formula	case	theory	remark	result
the reaction AlH(CH3)2* → Al(CH3)2* + H* on Al/Ni-terminated NiAl(110) precovered with 2.4 (Cp) per nm²	1.64 nm² cell	RPBE//rev-vdW-DF2	this method puts whole depositions too far uphill; the layer rearranges into a higher form than its reference, and a lower one may exist; the search may have missed a lower arrangement of the layer	ΔE of reaction with adsorbates at infinite separation -0.02 eV
the reaction HCHO* → CH2* + O* on Ru(0001) precovered with 0.6 cymene per nm²	1.59 nm² cell, cymene: p-cymene	RPBE//rev-vdW-DF2	not checked against measurements	ΔE of reaction with adsorbates at infinite separation -1.04 eV
amorphous-phase GeSe	reaction Ge-Se + HCl → Ge-Cl + H-Se of one molecule with one Ge-Se bond, average of 3 typical bonds	rev-vdW-DF2 on r2SCAN+rVV10 geometries	the same calculation in r2SCAN+rVV10 missed its lab check on reaction energies; a learned potential made the glass; many such bonds gave no path; at some sites the attacked bond doesn't fully break	reaction energy relative to the gas-phase molecule and the pristine glass (negative = exothermic) 0.71 eV
the reaction Hf(NH3)Cp2Cl* → HfCp2Cl* + NH3* on Hf/N-terminated HfN(100)	-	optB88-vdW//rev-vdW-DF2	this method puts whole depositions too far uphill	ΔE of reaction with adsorbates at infinite separation -1.50 eV
reaction Al(CH3CH(CH2)CH3)2(iPr-amd)* → Al(CH3CH(CH2)CH3)2* + iPr-amd* on Al/Cu-terminated η2-CuAl(001) (axes b < c < a)	iPr-amd: N,N'-diisopropylacetamidinate	optB88-vdW//rev-vdW-DF2	this method puts whole depositions too far uphill	ΔE of reaction with adsorbates at infinite separation -0.45 eV
amorphous-phase GeS2	reaction Ge-S + H2 → Ge-H + H-S of one molecule with one Ge-S bond, search over bonds of this kind, lowest result	r2SCAN+rVV10	this method missed its lab check on reaction energies; a learned potential made the glass; the attacked bond doesn't fully break	reaction energy relative to the gas-phase molecule and the pristine glass (negative = exothermic) -0.63 eV
reaction SiH3Cl* → SiH2Cl* + H* on Si-terminated MnP-type RhSi(011) (axes b < a < c) precovered with 4.4 PF3 per nm²	surface cell area 1.58 nm²	rev-vdW-DF2	not checked against measurements; an adsorbed state may be short-lived	ΔE of reaction with adsorbates at infinite separation -0.51 eV
the reaction Al(CH3)3* → Al(CH3)2* + CH3* on Al/Co-terminated CoAl(110) precovered with 3.3 CH2CHCH2 per nm²	0.91 nm² cell	rev-vdW-DF2	this method puts whole depositions too far uphill	ΔE of reaction with adsorbates at infinite separation -0.93 eV
a-Si3N4 with 4.3 NH2/nm² and 4.3 NH/nm²	etch step (*N)2(*NH)Si(NH2) + HF(g) + NH3(g) → (*N)(*NH)SiF(NH2) + *NH + NH3(g) (HF breaking the Si-N back bond (to *N), with NH3 as the proton's relay), Si center with Si-N distances of 1.71, 1.71, 1.81 and 1.85 Å before reaction, 1.81 Å bond cleaved, 1.16 nm² simulation cell	HSE06-D3(BJ)//r2SCAN+rVV10	not checked against measurements; its edge-sharing tetrahedra may be unusually reactive; one patch of a glass that a learned potential made; one site of one small amorphous model; the surface is metastable, as it has a lower form	overall reaction energy (isolated reactants to isolated products) 0.04 eV; energy change on forming the adsorbed products from the separated reactants -0.53 eV
WCl6* + Si* → WCl5* + SiCl* on tetragonal WSi2(112) (Si termination, precovered with 14.5 Si per nm²)	surface cell area 1.24 nm²	rev-vdW-DF2	this method puts whole depositions too far uphill; the layer rearranges into a lower form than its reference; an adsorbed state may be short-lived; the surface itself rearranges; the search may have missed a lower arrangement of the layer	ΔE of reaction with adsorbates at infinite separation -1.45 eV
the reaction Al(N(CH3)2)I* → AlI* + N(CH3)2* on Al-terminated D023-ZrAl3(110)	-	RPBE//rev-vdW-DF2	this method puts whole depositions too far uphill	ΔE of reaction with adsorbates at infinite separation 0.06 eV
Ge(001)-(2×1), bare except at the reaction site	reaction GeH2* → GeH* + H* (decomposition of an adsorbed fragment; the group's H moves to a surface Ge atom that is bonded to its site) bridging neighbouring atoms of two dimers in one row (Ge and Ge), 2.56 nm² surface cell	HSE06-D3(BJ)//r2SCAN+rVV10	not checked against measurements; the surface rearranged as it relaxed	reaction energy for forming the product at the most favourable site found -0.72 eV
reaction H2* → 2 H* on Al-terminated γ-TiAl(110) precovered with 7.3 I per nm²	surface cell area 1.37 nm²	optB88-vdW//rev-vdW-DF2	not checked against measurements; the surface itself rearranges; the layer rearranges into a lower form than its reference; an adsorbed state may be short-lived; the search may have missed a lower arrangement of the layer; may include a further rebuilding of the surface	ΔE of reaction with adsorbates at infinite separation -1.74 eV
low-density amorphous SiO2	reaction Si-O + HCl → Si-Cl + H-O of one molecule with one Si-O bond, for one 1.64 Å Si–O bond selected for low product energy, attacked Si coordinated by 4 O, leaving O by 2 Si, Si–O–Si angle 134°	rev-vdW-DF2 on r2SCAN+rVV10 geometries	the same calculation in r2SCAN+rVV10 missed its lab check on reaction energies; the glass is a bond-switching model	reaction energy relative to the gas-phase molecule and the pristine glass (negative = exothermic) -0.08 eV
slab of Si(110) whose top-layer atoms are each capped with one H	etch step (*Si)(*SiH)SiI2 + HI(g) → (*Si)SiI3 + *SiH2 (HI breaking the Si-Si chain bond; once the site has reacted with 1 HI), 1.25 nm² surface cell	rev-vdW-DF2//r2SCAN+rVV10	not checked against measurements; other bonds change too	energy of the product state with respect to the non-interacting reactants -1.69 eV
the reaction Rh(PF3)2* → Rh(PF3)* + PF3* on Rh(100)	-	RPBE//rev-vdW-DF2	this method puts whole depositions too far uphill; a ligand is bound by another atom than usual	ΔE of reaction with adsorbates at infinite separation -0.34 eV
the reaction MoOBr* → MoBr* + O* on Mo/N-terminated β-Mo2N(001)	-	r2SCAN+rVV10//rev-vdW-DF2	this method puts whole depositions too far uphill	ΔE of reaction with adsorbates at infinite separation 1.38 eV
pristine rutile SnO2(110)	etch step *OH + *OH → *O + H2O(g) (H2O forming from OH and a neighbouring OH; once the site has reacted with 2 HF), 1.29 nm² surface cell	r2SCAN+rVV10	not checked against measurements; sensitive to the slab's thickness; the initial surface may have a lower form	ΔE_rxn (to separated products) 3.75 eV; reaction energy to the adsorbed products, before desorption 1.52 eV
hydroxylated α-Al2O3(0001) with 15.3 bridging OH/nm²	reaction O-AlMe(OiPr)* + O3 → O-Al(OiPr)(CH2-OOOH)* (oxidant's insertion; following O-H* + AlMe2(OiPr) → O-AlMe(OiPr)* + CH4; the grafted Al is bonded to one O and one OH of the surface), 1.37 nm² surface cell	rev-vdW-DF2//r2SCAN+rVV10	not checked against measurements; other bonds change too	overall reaction energy, from the separated reactants to the product -4.56 eV
elementary step SiH3CH3(ads) → SiH2CH3(ads) + H(ads) on CH3-precovered (7.6 nm⁻²) δ-Ni2Si(100) with Ni termination, indexed in the b < a < c setting	surface cell area 1.05 nm²	rev-vdW-DF2	not checked against measurements; the surface itself rearranges; the layer rearranges into a higher form than its reference, and a lower one may exist; the search may have missed a lower arrangement of the layer	ΔE of reaction with adsorbates at infinite separation 0.19 eV
H-transfer step from adsorbed CH3CH2CH2CH3 to the Ir(100) surface, CH3CH2CH2CH3* → CH3CH2CH2CH2* + H*	-	r2SCAN+rVV10//rev-vdW-DF2	not checked against measurements	ΔE of reaction with adsorbates at infinite separation -0.53 eV
the reaction CH3CHCHC* → CH2CHCHC* + H* on Pt(111)	-	rev-vdW-DF2	not checked against measurements	ΔE of reaction with adsorbates at infinite separation -0.05 eV
I transfer from adsorbed SiI2CH3 to the Si/Ti-terminated C54-TiSi2(131) surface (unit cell with a < b < c) to give SiICH3* and I*	-	r2SCAN+rVV10//rev-vdW-DF2	not checked against measurements	ΔE of reaction with adsorbates at infinite separation -0.30 eV
breakup of surface-bound CH3CCHC into an adsorbed CH2CCHC fragment and one hydrogen adatom on the scandium/silicon-terminated (010) face of ScSi (c the shortest axis, b the longest)	-	rev-vdW-DF2	not checked against measurements	ΔE of reaction with adsorbates at infinite separation 0.42 eV